Computed values

r2SCAN meta-GGA predicts that TaW3 (Immm, #71) has a superconducting temperature at other mu star (0.10) of 0.00 K and a superconducting temperature at other mu star (0.16) of 0.00 K.
r2SCAN meta-GGA predicts that Ni3Si (Pm-3m, #221) has a superconducting temperature at other mu star (0.10) of 0.00 K and a superconducting temperature at other mu star (0.16) of 0.00 K.